Calculated properties

When ordered HfSi0.75Ge0.25 (P2/m, No. 10) is calculated with PET-OMAD-S (machine-learned potential), the lowest zone-center optical phonon frequency (negative if imaginary) is -71.15 cm-1.